1. Na<sub>2</sub>CsH<sub>2</sub>F (space group Immm, #71), (010) face, 9.2 Å thin film: r²SCAN+rVV10 surface energy γ 0.31 J/m²
2. LuFrS<sub>2</sub> (space group P6<sub>3</sub>/mmc, #194), (11-20) face, 9.9 Å thin film: r²SCAN surface energy γ 0.54 J/m²
3. Fe<sub>3</sub>RuTa<sub>2</sub> (space group P6<sub>3</sub>/mmc, #194), (10-10) face, 12.4 Å thin film: HSE06 (remark: doubtful: it includes the strain energy of another functional's geometry) surface energy γ 2.50 J/m²
4. Mo<sub>2</sub>AsS<sub>2</sub> (space group P2<sub>1</sub>/m, #11), (010) face, 9.5 Å thin film: MS-PBEl (remark: doubtful: it includes the strain energy of another functional's geometry) surface energy γ 1.11 J/m²
5. MoTiC (space group I4<sub>1</sub>md, #109), (110) face, 4.5 Å thin film: PET-OMat-S (machine-learned potential) surface energy γ 2.63 J/m²
6. GaMg<sub>3</sub> (space group Pm-3m, #221), (311) face, 11.7 Å thin film: PBEsol surface energy γ 0.79 J/m²
7. Al<sub>3</sub>Cu<sub>7</sub> (space group C2/m, #12), (100) face, 19.2 Å thin film: r²SCAN surface energy γ 1.75 J/m²
8. Cd3Se2Te (space group Imm2), (010) surface, 19.8 Å film: PET-OMat-S (machine-learned potential) surface energy γ 0.27 J/m²
9. Ag5Cu3 (space group R3m), (11-20) surface, 4.2 Å film: PBEsol surface energy γ 1.31 J/m²
10. FeRh4 (space group I4/mmm), (101) surface, 7.9 Å film: BEEF-vdW (remark: not the ground state; doubtful: it includes the strain energy of another functional's geometry) surface energy γ 2.29 J/m²
11. Mg6MnGa2 (space group P-62m), (10-10) surface, 13.9 Å film: LDA (remark: not the ground state; doubtful: it includes the strain energy of another functional's geometry) surface energy γ 0.87 J/m²
12. SnCo<sub>3</sub>Nb<sub>2</sub> (space group P6<sub>3</sub>/mmc, #194), (10-10) face, 8.6 Å thin film: MACE-MPA-0 (machine-learned potential) surface energy γ 2.23 J/m²